First-principles data

Compound; Space group; Functional; Result
NbAu4Zn; P4/mmm; r²SCAN; "states at the Fermi level per eV per atom of its element (Nb 4d) 1.29; states at the Fermi level per eV per atom of its element (Au 5d) 0.11; states at the Fermi level per eV per atom of its element (Zn 3d) 0.005"
NiSe; R-3m; r2SCAN+rVV10; "states at the Fermi level per eV per atom of its element (Ni 3d) 0.80; states at the Fermi level per eV per atom of its element (Se 4p) 0.59"
Pd7GaAs2Te2; I4/mmm; r²SCAN; "states at the Fermi level per eV per atom of its element (Pd 4d) 0.15; states at the Fermi level per eV per atom of its element (Ga 4s) 0.057; states at the Fermi level per eV per atom of its element (Ga 4p) 0.18; states at the Fermi level per eV per atom of its element (As 4s) 0.014; states at the Fermi level per eV per atom of its element (As 4p) 0.36; states at the Fermi level per eV per atom of its element (Te 5s) 0.024"
Ni6ZnB2; Immm; r²SCAN; "states at the Fermi level per eV per atom of its element (Ni 3d) 0.54; states at the Fermi level per eV per atom of its element (Zn 3d) 0.010; states at the Fermi level per eV per atom of its element (B 2p) 0.20"